DFT results

crystal & symmetry & case & functional & surface energy σ [J/m^2] \\
\hline
wurtzite BeO & P63mc & (11-20) surface & r2SCAN+rVV10 & 1.84 \\
Ba$_2$PaO$_4$(010) surface & Pbam & - & r2SCAN & 0.76 \\
BaCu$_4$As$_3$(102) surface & P4/mmm & - & r2SCAN & 0.53 \\
Ca3SnTe4 & P4/mmm & (110) surface & r2SCAN & 0.30 \\
Te$_2$BrCl(001) surface & C2/m & - & r2SCAN+rVV10 & 0.13 \\
alpha-BaZn2As2 & Pnma & (102) surface & r2SCAN & 0.69 \\
InAlO$_3$(10$\bar{1}$1) surface & P6$_3$/mmc & - & r2SCAN+rVV10 & 1.70 \\
PrCrSe3 & Pnma & (001) surface & r2SCAN+rVV10 & 0.88 \\
Hg$_4$In$_5$Te(10$\bar{1}$7) surface & R$\bar{3}$m & - & r2SCAN+rVV10 & 0.50 \\
ScTaB$_4$(011) surface & Immm & - & r2SCAN & 2.88 \\
Hf3Ni2Si3 & Cmcm & (130) surface, no spin & r2SCAN & 2.10 \\
BaNdAlO$_4$(211) surface & I4mm & - & r2SCAN & 1.18 \\